InGaSbN (P4/nmm) by HISS → electronic DOS in a window of about ±0.2 eV centered on the Fermi energy 0.195 states/eV per atom, elastic constant C11 99.17 GPa, elastic constant C12 122.3 GPa, elastic constant C13 37.87 GPa, elastic constant C33 47.76 GPa, elastic constant C44 39.50 GPa
SrRhGa (P4/nmm), +1.5% biaxial strain in the (001) plane, other dimensions held by DFT-HSE06 → electronic DOS in a window of about ±0.2 eV centered on the Fermi energy 0.152 states/eV per atom, E_strain 5.168 meV atom⁻¹, average in-plane stress (tensile positive) 2.325 GPa
PtPd2Cu (P4/mmm) by r²SCAN-L → electronic DOS in a window of about ±0.2 eV centered on the Fermi energy 0.962 states/eV per atom, average Fermi velocity 3.767 10⁵ m/s
Ti4C2SbAs (P-6m2), lattice fixed to that of Sc4C2SbAs by optB88-vdW → electronic DOS in a window of about ±0.2 eV centered on the Fermi energy 0.660 states/eV per atom
HfMoGe4 (C2/m), on the lattice of NbMoGe4 by DFT (LDA) → electronic DOS in a window of about ±0.2 eV centered on the Fermi energy 0.311 states/eV per atom
CaZnSn (P63/mmc) by r²SCAN-L → electronic DOS in a window of about ±0.2 eV centered on the Fermi energy 0.169 states/eV per atom
1T-TaTe2 (P-3m1) by LDA (VWN) → electronic DOS in a window of about ±0.2 eV centered on the Fermi energy 0.659 states/eV per atom, average Fermi velocity 4.679 10⁵ m/s
TiAuZnSn (Pmmm) by DFT-r2SCAN → electronic DOS in a window of about ±0.2 eV centered on the Fermi energy 0.449 states/eV per atom, average Fermi velocity 4.805 10⁵ m/s
RbPdH3 (P63/mmc) by DFT (LDA) → electronic DOS in a window of about ±0.2 eV centered on the Fermi energy 0.103 states/eV per atom
ZrIr2Cu (P4/mmm) by DFT (LDA) → electronic DOS in a window of about ±0.2 eV centered on the Fermi energy 0.800 states/eV per atom, average Fermi velocity 3.270 10⁵ m/s
LaAl2Si2 (P-3m1), (0001)-plane biaxial strain: +3%, cell clamped out of plane by DFT-r2SCAN → electronic DOS in a window of about ±0.2 eV centered on the Fermi energy 0.365 states/eV per atom, E_strain 18.79 meV atom⁻¹, average in-plane stress (tensile positive) 4.312 GPa
ZrNbRe2 (P4/mmm) by TPSS → electronic DOS in a window of about ±0.2 eV centered on the Fermi energy 0.598 states/eV per atom, average Fermi velocity 5.391 10⁵ m/s
ordered CdGe0.5Si0.5Bi2 (I-4) by SOGGA → electronic DOS in a window of about ±0.2 eV centered on the Fermi energy 0.086 states/eV per atom
LaScGa2 (P4/mmm), -0.5% uniaxial strain along [001] by optB88-vdW → electronic DOS in a window of about ±0.2 eV centered on the Fermi energy 0.628 states/eV per atom, average Fermi velocity 3.659 10⁵ m/s, E_strain 0.184 meV atom⁻¹, uniaxial stress (tension positive) -0.430 GPa
TaRhIr2 (P4/mmm) by DFT-r2SCAN → electronic DOS in a window of about ±0.2 eV centered on the Fermi energy 0.352 states/eV per atom, average Fermi velocity 6.448 10⁵ m/s, Drude plasma energy ħω_p averaged over directions 5.388 eV, Drude plasma frequency for light polarized in the basal plane 5.473 eV, c-axis unscreened plasma energy 5.214 eV, (ρλ)_avg over directions 12.47 10⁻¹⁶ Ω m²
ScZrCu6 (P4/mmm) by HSE12 → electronic DOS in a window of about ±0.2 eV centered on the Fermi energy 0.559 states/eV per atom
Mg4LaZn (P4/mmm) by DFT-r2SCAN (remark: doubtful) → electronic DOS in a window of about ±0.2 eV centered on the Fermi energy 0.418 states/eV per atom
MgTiGa2 (P4/mmm), on the lattice of MgZrGa2 by DFT-PBEsol → electronic DOS in a window of about ±0.2 eV centered on the Fermi energy 0.437 states/eV per atom, average Fermi velocity 4.852 10⁵ m/s, Drude plasma energy ħω_p averaged over directions 4.555 eV, Drude plasma frequency for light polarized in the basal plane 4.401 eV, c-axis unscreened plasma energy 4.850 eV, (ρλ)_avg over directions 15.19 10⁻¹⁶ Ω m²
Ni2AuSn2 (P3m1), P = 12 GPa by mBEEF → electronic DOS in a window of about ±0.2 eV centered on the Fermi energy 0.349 states/eV per atom
gamma-Nb4N3 by MS2 → electronic DOS in a window of about ±0.2 eV centered on the Fermi energy 0.391 states/eV per atom
Au (Fm-3m) by MS0 → electronic DOS in a window of about ±0.2 eV centered on the Fermi energy 0.280 states/eV per atom, average Fermi velocity 13.52 10⁵ m/s, Drude plasma energy ħω_p averaged over directions 9.027 eV, (ρλ)_avg over directions 8.281 10⁻¹⁶ Ω m²; vs expt.: plasma energy = 9 eV
HfMoGa (I4mm) by HSE12s+SOC → electronic DOS in a window of about ±0.2 eV centered on the Fermi energy 0.749 states/eV per atom, average Fermi velocity 2.674 10⁵ m/s
CaLa2Te3 (P-3m1), shear strain of +3.6% between the [0001] and [1-100] directions by DFT (LDA) → electronic DOS in a window of about ±0.2 eV centered on the Fermi energy 0.483 states/eV per atom, E_strain 6.369 meV atom⁻¹, τ_shear 1.819 GPa
Ca2ZnNi2 (Immm) by DFT (LDA) → electronic DOS in a window of about ±0.2 eV centered on the Fermi energy 0.513 states/eV per atom